Calculated properties

Heusler InMgNi₂, +1.5% (001) biaxial strain, out-of-plane dimension fixed
functional: AM05
D(E_F): 0.587 states/eV per atom
⟨v_F⟩: 5.970 10⁵ m/s
E(ε) − E(0): 4.536 meV atom⁻¹
average in-plane stress (σ_xx + σ_yy)/2 (tensile > 0): 3.488 GPa